First-principles data

PBE predicts that the (11-20) surface of R8 Ge (R-3) (12.3 Å film, hydrogen-capped) (remark: doubtful: it includes the strain energy of another functional's geometry) has a surface energy relative to the bulk and H2 molecules of 0.312 J/m². LDA predicts that the (101̄0) surface of ordered Sn₀.₅Ge₀.₅ (P6₃mc) (11.1 Å film with H-terminated surfaces) has a surface energy relative to the bulk and H2 molecules of 0.345 J/m². PET-MAD-S 1.6 (machine-learned potential) gives the (0001) surface of lonsdaleite-type Sn (11.3 Å film with H-terminated surfaces) a surface energy relative to the bulk and H2 molecules of 0.471 J/m². PBE gives the (112̄0) surface of ordered Si₀.₅Ge₀.₅ (R3̄m) (7.9 Å film with H-terminated surfaces) (remark: doubtful: it includes the strain energy of another functional's geometry) a surface energy relative to the bulk and H2 molecules of 0.221 J/m².